First-principles data

indium gallium zinc oxide (R3m), Fe substitutional on In (Fe_In), ordered structure, neutral charge state, 5 unpaired electrons
functional: r2SCAN meta-GGA
Fe displacement from the ideal lattice site: 0.03 angstrom